With PBEsol on HSE06 geometries, we obtain for a pair made of a substitutional B impurity at the Si site and a substitutional N impurity at the O site in alpha-quartz SiO2 (P3221) (charge -1, spin 1/2, about C1 symmetry, nucleus: B with 3 O at 1.47 Å and 1 N at 1.53 Å, part of the defect, 1.53 Å from the atom with the most spin) an isotropic ¹¹B hyperfine coupling a of -19.1 MHz, an axial ¹¹B hyperfine coupling b (A∥ = a + 2b) of 2.77 MHz, a quadrupole coupling eQVzz/h of ¹¹B of -0.64 MHz and a net spin on the atom (in its Voronoi cell) of -0.003 electrons.